First-principles data

glassy (In₂O₃)₀.₄₀₈(SnO₂)₀.₂₆₈(WO₃)₀.₁₉₇(SiO₂)₀.₁₂₇ by r²SCAN (remark: a learned potential made the glass) -> ε(0) 14.731